| Crystal | Case | Functional | Remark | Principal ⁹¹Zr hyperfine value (smallest in size) [MHz] | Principal ⁹¹Zr hyperfine value (middle in size) [MHz] | Principal ⁹¹Zr hyperfine value (largest in size) [MHz] |
|---|---|---|---|---|---|---|
| hexagonal lanthana | F–Zr defect pair (F_O–Zr_La), charge -1, spin 1/2, on the O site with 6 La at a mean 2.73 Å, about C1 symmetry, nucleus: Zr with 5 O at 2.05 to 2.20 Å, part of the defect, 4.22 Å from the atom with the most spin | HSE06 | the cell is far too small for this state; the isotropic part is numerically unsure by about 3 MHz; the isotropic part lacks core polarization | -0.55 | 2.41 | 2.78 |
| monoclinic zirconium dioxide | La–Sc defect pair (La_Zr–Sc_Zr), charge -1, spin 1/2, about C1 symmetry, nucleus: Zr with 7 O at 2.03 to 2.35 Å, 3.84 Å from the atom with the most spin | HSE06 | this charge is never the stable one; the isotropic part is numerically unsure by about 3 MHz; the isotropic part lacks core polarization | 0.16 | 0.29 | -6.95 |